First-principles data

Within HISS, an interstitial molybdenum atom in monoclinic hafnium oxide in P21/c (net spin 0 μB at charge +6 and 1 μB at charge +5) (remark: an unsure charge correction; the host itself traps this carrier about as well; this method missed its lab check) is found to have a (6+/5+) level relative to the valence band maximum of 0.50 eV and a (6+/5+) level's depth below the conduction band minimum of 6.08 eV.
P on Si's site in 4H-SiC in P63mc (on the 2a site with 4 C neighbours at a mean 1.88 Å) was studied in r²SCAN with HSE06 band edges + a hydrogenic model with r²SCAN's band mass (remark: the host's gap may be too narrow; this method missed its lab check), where its (+/0) level relative to the valence band maximum equals 3.09 eV and its (+/0) level's depth below the conduction band minimum equals 0.05 eV. Experiment gives SiC (4H, P63mc) a defect level below the conduction band of 53 meV (for P, 300 K, donor, hexagonal site) and a defect level below the conduction band of 93 meV (for P, 300 K, donor, cubic site).